Crystal	Space group	Case	Method	Remark	Result
monoclinic potassium gold chloride K5AuCl4	C2/m	-	r2SCAN+rVV10	-	volume per atom 31.3 Å^3/atom
InBr2	Pnna	(001) surface, 10.3 Å film	HSE06	-	electron affinity χ 3.44 eV
ZrNi3Zn2	P-3m1	-	r2SCAN	-	lattice parameter a 4.181 angstrom; cell length c 10.41 angstrom
Cs2TaI6	Fm-3m	-	PET-OMat-S (machine-learned potential)	-	polycrystalline longitudinal sound velocity 1.448 km s⁻¹; isotropic aggregate V_S 0.678 km s⁻¹; θ_D^el 63.14 K
tetragonal ScGe2TaO8	I-4m2	neutral H(i) defect, 24-atom cell	PBEsol+SOC	-	total spin magnetic moment of the cell 0.957 μ_B; maximum on-site orbital magnetic moment (absolute value) 0.044 μ_B
Rh2PtCuAl8	C222	Co substituting for Cu, 1 in 4	r2SCAN+rVV10	doubtful: the cells may differ in a second way, such as a distortion that only some of them made, so their differences needn't come from the stated change	substitution energy -0.47 eV
monoclinic ordered CdSe0.75Te0.25	Pm	As(Se) defect (site 3 of 3), 1 in 12	PBEsol	-	substitution energy 1.92 eV
orthorhombic intermetallic RuNi5(010)	Pmmn	15.0 Å film	PBEsol	-	surface energy per unit area 2.53 J m⁻²
tetragonal ordered MgIn0.75Ga0.25(110)	P4/mmm	9.1 Å film	r2SCAN	-	surface energy per unit area 0.66 J m⁻²
rhombohedral Zn5S2SeTe2(11-20)	R3m	4.0 Å film	N12	doubtful: it includes the strain energy of another functional's geometry	surface energy per unit area 0.11 J m⁻²
LaBSiO5 stillwellite	P31	neutral Si(i) defect, 24-atom cell	PBEsol	-	computed largest energy gap near the Fermi level 2.177 eV; computed gap between the highest occupied and lowest unoccupied levels 2.177 eV
orthorhombic lead mercury selenide PbHg4Se5	Imm2	-	PET-MAD-S 1.6 (machine-learned potential)	-	E_f -0.28 eV per atom
tetragonal gadolinium platinum silicide GdPt2Si2(100)	P4/nmm	8.3 Å film	HSEsol	-	computed bandgap energy 0.00 eV
trigonal NaPdO6I	P312	-	PBEsol+DMFT	-	largest persistent d-electron local moment in the paramagnet 0.038 μ_B; maximum short-time (τ = 0) d-shell moment 1.108 μ_B
monoclinic copper hafnium selenide Cu2HfSe3	P21/m	-	r2SCAN+D3(BJ)-ATM	-	computed bandgap energy 0.58 eV
rhombohedral lithium tin bromide LiSnBr3(11-20)	R3c	7.2 Å film	r2SCAN	-	electron affinity χ 3.04 eV